First-principles data

* gaseous SnH3(CF3), name: trihydrido(trifluoromethyl)tin: ωB97X-D3(BJ) net Hirshfeld charge on the Sn atom 0.41 e, Hirshfeld charge per H atom -0.07 e, q_Hirshfeld(CF3) -0.20 e
* gaseous SnOBr2, name: dibromooxotin: ωB97X-D3(BJ) net Hirshfeld charge on the Sn atom 0.64 e, net Hirshfeld charge on the O atom -0.46 e, Hirshfeld charge per Br atom -0.09 e
* gaseous SnH(OMe)2⁻, singlet, anion of: hydridodimethoxotin: ωB97X-D3(BJ) net Hirshfeld charge on the Sn atom 0.08 e, Hirshfeld net atomic charge of the lone H substituent at the central Sn -0.19 e, Hirshfeld charge per OMe ligand -0.45 e
* gaseous SnCl2(OtBu)⁻, singlet, anion of: (tert-butoxo)dichlorotin: ωB97X-D3(BJ) net Hirshfeld charge on the Sn atom 0.23 e, Hirshfeld charge per Cl atom -0.39 e, Hirshfeld partial charge of the tert-butoxo ligand -0.46 e
* gaseous Sn(OMe)⁺, singlet, cation of: methoxotin: ωB97X-D3(BJ) net Hirshfeld charge on the Sn atom 1.03 e, sum of Hirshfeld atomic charges over the OCH3 ligand -0.03 e
* gaseous SnH2(OMe)2⁺, doublet, cation of: dihydridodimethoxotin: ωB97X-D3(BJ) net Hirshfeld charge on the Sn atom 0.78 e, Hirshfeld atomic charge of each terminal H bound to the Sn centre 0.00 e, lowest charge on any coordinated methoxy group from Hirshfeld population analysis -0.12 e, maximum methoxo ligand charge (Hirshfeld) 0.35 e, Hirshfeld spin population ρ_spin(Sn) 0.01, Hirshfeld spin population ρ_spin of each single-atom H substituent on the central Sn 0.01
* gaseous SnH3(iPr)⁺, doublet, in loosely held pieces, cation of: trihydrido(isopropyl)tin: ωB97X-D3(BJ) net Hirshfeld charge on the Sn atom 0.64 e, Hirshfeld spin population ρ_spin(Sn) 0.52
* gaseous SnH3Ph, name: trihydrido(phenyl)tin: ωB97X-D3(BJ) net Hirshfeld charge on the Sn atom 0.39 e, Hirshfeld atomic charge of each terminal H bound to the Sn centre -0.09 e, Hirshfeld charge on the phenyl ligand -0.11 e
* gaseous SnF4(OMe2)⁻, doublet, in loosely held pieces, anion of: (dimethyl ether)tetrafluorotin: ωB97X-D3(BJ) net Hirshfeld charge on the Sn atom 0.50 e, least positive Hirshfeld partial charge among the fluorine atoms -0.38 e, Hirshfeld charge of the most positive fluorine atom -0.34 e, Hirshfeld spin population ρ_spin(Sn) 0.61, lowest Hirshfeld atomic spin density among the F atoms 0.04, highest Hirshfeld atomic spin density on any F atom 0.15
* gaseous SnF(OH)3⁻, doublet, anion of: fluorotrihydroxotin: ωB97X-D3(BJ) net Hirshfeld charge on the Sn atom 0.41 e, net Hirshfeld charge on the F atom -0.42 e, lowest charge on any coordinated OH group from Hirshfeld population analysis -0.33 e, highest Hirshfeld charge on an OH ligand -0.32 e, Hirshfeld spin population ρ_spin(Sn) 0.61, Hirshfeld spin population ρ_spin(F) 0.11
* gaseous SnMe(OH)⁻, doublet, anion of: hydroxo(methyl)tin: ωB97X-D3(BJ) net Hirshfeld charge on the Sn atom -0.27 e, Hirshfeld (stockholder) charge of the coordinated methyl group -0.35 e, OH group charge (Hirshfeld) -0.38 e, Hirshfeld spin population ρ_spin(Sn) 0.87, methyl Hirshfeld spin population 0.07, sum of Hirshfeld spin populations on O and H of the hydroxo ligand 0.06